1. the reaction SiHI2* → SiI2* + H* on Si-terminated PtSi(011) (axes b < a < c): harmonic transition-state theory on optB88-vdW//rev-vdW-DF2 (remark: the same calculation in rev-vdW-DF2 missed its lab check on barriers) log10 of the forward rate constant in s⁻¹ (200 °C) 8.2, log10 of the forward rate constant in s⁻¹ (300 °C) 9.1, log10 of the forward rate constant in s⁻¹ (400 °C) 9.7, log10 of the backward rate constant in s⁻¹ (300 °C, per site at unit coverages) 5.8
2. reaction Ti(CH3)Cl3* + Si* → Ti(CH3)Cl2* + SiCl* on Si-terminated C49-TiSi2(021) (axes a < c < b): harmonic transition-state theory on r2SCAN+rVV10//rev-vdW-DF2 (remark: the same calculation in rev-vdW-DF2 missed its lab check on barriers) log10 of the forward rate constant in s⁻¹ (200 °C, per site at unit coverages) 7.1, log10 of the forward rate constant in s⁻¹ (300 °C, per site at unit coverages) 7.9, log10 of the forward rate constant in s⁻¹ (400 °C, per site at unit coverages) 8.5